DFT results

Formula & Symmetry & System & Method & Remark & Result \\
\hline
gas-phase ligand exchange Co(tmeda)Cl2 + Al(CH3)3 → Co(tmeda)(CH3)Cl + Al(CH3)2Cl & - & tmeda: tetramethylethylenediamine & collision-limit rate theory on PW6B95-D3(BJ)//ωB97X-D3(BJ) & not checked against measurements; no saddle was found, and the real rate may be far lower & log10 of an upper limit on the rate constant (cm³ molecule⁻¹ s⁻¹) at 100 °C in the high-pressure limit -13.2; log10 of an upper limit on the rate constant (cm³ molecule⁻¹ s⁻¹) at 200 °C in the high-pressure limit -12.2; log10 of an upper limit on the rate constant (cm³ molecule⁻¹ s⁻¹) at 300 °C in the high-pressure limit -11.5; log10 of an upper limit on the rate constant (cm³ molecule⁻¹ s⁻¹) at 400 °C in the high-pressure limit -11.0 \\
reaction SiN(C(CH3)(NCH3))(CH3)* → Me-amd* + Si* on Ni/Si-terminated NiSi(010) (axes b < a < c) & - & Me-amd: N,N'-dimethylacetamidinate & rev-vdW-DF2 & this method missed its lab check & forward barrier E$_{a}$,fwd, referenced to the adsorbed reactant 0.43 eV \\
adsorbed CH$_{2}$OH on Mo(321) with preadsorbed (CH$_{3}$)$_{3}$CN at 3.0 per nm² & - & 1.67 nm² cell & optB88-vdW//rev-vdW-DF2 & the same calculation in rev-vdW-DF2 missed its lab check on clean surfaces; the layer has a lower arrangement that the search missed; the search may have missed a lower arrangement of the layer & ΔE$_{form}$ with CH$_{4}$, H$_{2}$O and H$_{2}$ gases as the energy reference 0.35 eV \\
protolytic ligand exchange Al(CH$_{3}$CH(CH$_{3}$)O)(CH$_{3}$)(NH$_{2}$) + NH$_{3}$ → Al(CH$_{3}$CH(CH$_{3}$)O)(NH$_{2}$)$_{2}$ + CH$_{4}$ in the gas phase & - & - & transition-state theory with Eckart tunneling on PBE0-D3(BJ)//ωB97X-D3(BJ) & the same calculation in ωB97M-V missed its lab check on rates & log10 of the high-pressure-limit rate constant (cm³ molecule⁻¹ s⁻¹) at 100 °C -17.2; log10 of the high-pressure-limit rate constant (cm³ molecule⁻¹ s⁻¹) at 200 °C -16.4; log10 of the high-pressure-limit rate constant (cm³ molecule⁻¹ s⁻¹) at 300 °C -15.9; log10 of the high-pressure-limit rate constant (cm³ molecule⁻¹ s⁻¹) at 400 °C -15.4 \\
substitutional Co on the B site (Co_B) in freestanding monolayer h-BN & - & - & HSE06 hybrid DFT & depends on the cell's size; a hybrid suits the metal reservoir poorly; not checked against measurements & ΔH$_{f}$ (q = 0) from hcp Co and α-B 6.10 eV \\
α-Al$_{2}$O$_{3}$ & - & C–C complex (CO–CO), in its lowest form at each charge & DD-r²SCAN & the supercell may bias an open shell's anisotropy; not checked against measurements & rate of change of formation energy with (001) in-plane biaxial tensile strain at charge 0 -319 meV/%; strain sensitivity of the defect formation energy under [100] uniaxial tensile stress, signed minimum over orientations (q = 0) -146 meV/%; rate of change of the formation energy with uniaxial-stress tensile strain along [100], q = 0, highest value over orientations -70 meV/% \\
InP (indium phosphide) & #216 & arsenic on the indium sublattice at the In-core 90° Shockley partial dislocation, Burgers vector 1/6⟨112⟩, line along ⟨110⟩, glide plane (111), core structure: glide set, with the double-period reconstruction, one defect per 16.7 Å of line & r2SCAN meta-GGA & not checked against measurements & ε(+2/+1) − E$_{VBM}$ in the bulk 0.32 eV; ε(+1/0) − E$_{VBM}$ in the bulk 0.64 eV \\
Sb$_{2}$Te$_{3}$ & - & Sb knock-on, tetradymite structure, bonded to 6 Te, 140-atom cell at 0 K, at r2SCAN+rVV10's lattice, kicked about 3° off [11-20], 43° from pointing at a bonded neighbour, on a line that passes 0.2 Å from the Sb atom 4.3 Å ahead, one trajectory after a recoil of 7.57 eV & HSE06 on r²SCAN geometries & not checked against measurements & trajectory's peak potential energy above that of the defect-free crystal 5.78 eV \\
amorphous Ga-Zn oxide (Ga:Zn = 1:1) & - & O atom (bonded to 2 Ga and 1 Zn at 1.83 to 2.00 Å), defect-free, quenched sample 5 & HSE06 on r²SCAN geometries & such values missed their lab check; a learned potential made the glass & ¹⁷O NMR quadrupolar coupling parameter C_Q 5.61 MHz \\
Ru & Fm-3m & in uniaxial strain normal to (110), lateral lattice held & r2SCAN meta-GGA & run without spin, though a magnetic state lies lower at the highest stress; past the first instability in r2SCAN & elastic strain energy per atom under a tensile strain of 24% 794.8 meV per atom; elastic strain energy per atom under a tensile strain of 27% 928.7 meV per atom \\
α-cristobalite SiO$_{2}$(101) surface with 4.9 single silanol groups per nm² & - & surface O atom (bonded to H and Si, and to Fe of the adsorbate; level with the adsorbate-free surface's top heavy atom) beside the adsorbed product of the step O-Fe(C5H5)* + O3 → O-Fe(C5H5O3)* (earlier: FeCp2 binds at O-H and loses Cp as CpH), coverage 0.61 per nm² & r²SCAN ΔSCF on r²SCAN+rVV10 geometries & its lab check passed, but had no case like this; the product may have lower forms; less sure, as electrons probably drifted into a level that the hole pulls down & E$_{B}$(O 1s) (adsorbate-free surface E$_{vac}$ = 0, calibrated to one experimental line) 539.36 eV; O 1s binding energy shift relative to the substrate peak 1.39 eV; core-hole screening contribution to the O 1s BE shift relative to the substrate signal 0.11 eV \\
H-Ge(110) surface with each top Ge atom singly terminated & - & etch step (*Ge)(*GeH)2GeF + HCl(g) → (*GeH)2GeClF + *GeH (HCl breaking the Ge-Ge back bond), 1.36 nm² cell & transition-state theory on r²SCAN+rVV10 & this method missed its lab check on barriers & log10 reaction rate (s⁻¹ per free site, from gas, 1 Torr, 25 °C) -22.2; log10 reaction rate (s⁻¹ per free site, from gas, 1 Torr, 250 °C) -11.2; log10 reaction rate (s⁻¹ per free site, from gas, 1 Torr, 600 °C) -5.3; log₁₀ of the surface reaction rate constant k (s⁻¹) from the adsorbed state at 25 °C -17.8; log₁₀ of the surface reaction rate constant k (s⁻¹) from the adsorbed state at 250 °C -4.8; log₁₀ of the surface reaction rate constant k (s⁻¹) from the adsorbed state at 600 °C 2.1 \\
InGaZnO$_{4}$ in the amorphous state & - & Zn atom (with a share of the trapped electrons; neighbours O at 1.97 and 2.03 Å; nearest metal Zn at 2.47 Å; 1.23 Å from the defect) at an O vacancy with one H 2.7 Å away (charge -1; as H on metal; the missing O was bonded to 1 In and 2 Zn; the metals nearest to the vacant site are Zn at 1.2 Å, Zn at 1.8 Å, In at 2.3 Å, Ga at 2.9 Å and Ga at 2.9 Å) & r2SCAN meta-GGA & a learned potential made the glass; metals trap two of the electrons, and in HSE06 such forms are almost never as stable as charge +1 & change in atomic-sphere s occupancy Δn$_{s}$ (same atom, with the defect minus without) 0.18 \\
GaAs (gallium arsenide) & - & Se–N complex (SeAs–NAs), charge 0, spin 1/2, about Cs symmetry, nucleus: Ga with 1 N at 2.04 Å, 2 As at 2.50 Å and 1 Se at 2.70 Å, with the most spin & DD-PBE0 on HSE06 geometries & this charge is never the stable one; the cell is far too small for this state & atomic spin population (Voronoi partitioning) 0.080 electrons \\
clean In$_{0.5}$Ga$_{0.5}$As(110) surface after uptake of 8.2 Cl atoms/nm² & - & 1.46 nm² cell & r²SCAN+rVV10 & a rebuilt layer, which a real surface needn't reach; from a provisional projection; the alloy is an ordered stand-in & avg. ICOHP (Ga–As back bonds, intact), before modification, surface Ga binding 1 added Cl -5.43 eV; mean ICOHP of the intact Ga–As back bonds after modification, for surface Ga bonded to 1 added Cl -4.58 eV \\
a-Si$_{3}$N$_{4}$ surface at coverages of 4.3 nm⁻² for NH$_{2}$ and 4.3 nm⁻² for NH & - & etch step (*N)3SiF + HCl(g) → (*N)2SiClF + *NH (HCl breaking the Si-N back bond), at the Si that starts bonded to F at 1.60, N at 1.73, N at 1.76 and N at 1.78 Å, whose 1.73 Å bond breaks, 1.16 nm² cell & transition-state theory on rev-vdW-DF2//r²SCAN+rVV10 & r2SCAN+rVV10 missed its lab check on barriers; a higher saddle may lie on the way; a lower path may exist; a proton is already shared or passed in the adsorbed state; its edge-sharing tetrahedra may be unusually reactive; one patch of a glass that a learned potential made; one site of one small amorphous model; the surface is metastable, as it has a lower form & log₁₀ of the surface reaction rate constant k (s⁻¹) from the adsorbed state at 25 °C -12.9; log₁₀ of the surface reaction rate constant k (s⁻¹) from the adsorbed state at 250 °C -2.0; log₁₀ of the surface reaction rate constant k (s⁻¹) from the adsorbed state at 600 °C 3.8 \\